Calculated properties

Compound	Symmetry	Functional	Remark	Result
Sc2ClF5	Cmmm	r2SCAN+rVV10	-	magnetization M 0.0 μB/atom
CrF3	Pnma	r2SCAN+U with spin-orbit coupling	-	angle of spin canting 2.92 °; weak ferromagnetic moment per magnetic atom 0.150 Bohr magnetons
Sc3CoC4H	Immm	DFT-r2SCAN	-	volume 10 Å^3/atom
LaCoBr	P-3m1	DFT-r2SCAN	the magnetic order is undecided	maximum atomic magnetic moment μ_max 1.73 Bohr magnetons; magnetisation μ_0M 0.15 T; spin polarization ratio at the Fermi energy (absolute value) 30 %; ferromagnetic stabilization energy relative to the lowest competing magnetic order 0.0 meV per magnetic atom
Rh2BiSb	Pmn21	DFT-r2SCAN	-	magnetization M 0.0 μB/atom
pyrochroite Mn(OH)2	-	r2SCAN+rVV10	-	modulus of rigidity 32 GPa; Young's modulus 81 GPa
AgBaTeF	P4/nmm	DFT-HSE06	-	computed min. direct gap 2.52 eV
Ba2SrSi3O9	C2/c	DFT-r2SCAN	-	magnetization M 0.0 μB/atom
Li2LuYO4	I-4m2	DD-r2SCANH with spin-orbit coupling	-	minimum direct energy gap less the fundamental gap with the dielectric-dependent hybrid DD-r²SCANH 0.00 eV
KB2PO6	P21	DFT-r2SCAN	-	computed band gap 6.7 eV
SmMoTe5	P-1	DFT-PBEsol	-	f-electron excitation energy to the unoccupied bands in the Hubbard-I approximation 6.8 eV
BeCO3	R-3c	DFT-HSE06	-	computed band gap 6.7 eV